hexagonal Re (rhenium) [P63/mmc], F at a vacancy trap site, F adjacent to 3 Re | r2SCAN+rVV10 on rescaled r2SCAN geometries (remark: not checked against measurements) | binding energy of interstitial F to the vacancy (positive if they attract, without zero-point energy): 3.60 eV | binding energy of interstitial F to the vacancy (positive if they attract, with zero-point energy from r2SCAN): 3.64 eV
VN [P-6m2], F trapped at a vacancy of V, F next to 2 V and 4 N | r2SCAN+rVV10 on rescaled r2SCAN geometries (remark: not checked against measurements) | binding energy of interstitial F to the vacancy (positive if they attract, without zero-point energy): 2.41 eV | binding energy of interstitial F to the vacancy (positive if they attract, with zero-point energy from r2SCAN): 2.43 eV
orthorhombic IrSi (iridium monosilicide) [Pnma], F at a vacancy trap on the Ir sublattice, F coordinated by 1 Si and 1 Ir | r2SCAN (remark: not checked against measurements) | binding energy of interstitial F to the vacancy (positive if they attract, without zero-point energy): 2.39 eV | binding energy of interstitial F to the vacancy (positive if they attract, with zero-point energy): 2.39 eV
Au [Fm-3m], F trapped at a vacancy, F next to 12 Au | r2SCAN (remark: not checked against measurements; it has a very soft mode at the vacancy, so its vibrations are rough) | binding energy of interstitial F to the vacancy (positive if they attract, with zero-point energy): 1.38 eV
hexagonal AlTi2C [P63/mmc], F at a vacancy trap on the C sublattice, F adjacent to 6 Ti | RPBE on rescaled r2SCAN geometries (remark: not checked against measurements) | binding energy of interstitial F to the vacancy (positive if they attract, without zero-point energy): 1.17 eV | binding energy of interstitial F to the vacancy (positive if they attract, with zero-point energy from r2SCAN): 1.15 eV